RPBE at r²SCAN's lattice gives a Si atom occupying a Hf lattice site neighboring a Ta atom occupying a Hf lattice site in monoclinic HfO2 (P21/c, monoclinic) (charge 0, C1 symmetry, local vibrational mode: the highest of 2, mainly a stretch of O-Si) (remark: its lab check passed, but had no case like this) a harmonic vibrational wavenumber of 834 cm-1. HSE06-D3(BJ)//r²SCAN+rVV10 with a ωB97M-V cluster correction predicts that the etch step (*Ge)SiHF2 + HF(g) + H2O(g) → *GeH + H2O(g) + SiHF3(g) (HF breaking the last Si-Ge back bond, with H2O as the proton's relay) on Ge(111), with one H on each top Ge atom (1.25 nm² cell) (remark: not checked against measurements) has an energy of co-adsorption of both molecules prior to reaction (exothermic negative) of -0.73 eV. DLPNO-CCSD(T)/CBS//B3LYP-D4 plus ωB97M-V/SMD solvation predicts that the aqueous cleavage of the Ge-O bond of Ge(OH)3-OH by HF (3 further explicit waters, etchant at 1 mol/L, associative path) (remark: this method missed its lab check) has a free energy of the pre-reaction complex with respect to the isolated reactants at 25 °C of 20.4 kJ mol⁻¹, a free energy of intermediate 2 (an adduct) with respect to the isolated reactants at 25 °C of 14.3 kJ mol⁻¹ and a Gibbs free energy of the product complex relative to the separated reactants at 25 °C of 8.5 kJ mol⁻¹. HSE06 on r²SCAN geometries predicts that BaSnO3 (Pm-3m) (cubic perovskite structure, in tension along [100], other stresses relaxed) (remark: past the first instability in r2SCAN; on a coarse k-mesh that may miss the band edges) has an Eg at σ_max(r2SCAN) of 1.20 eV.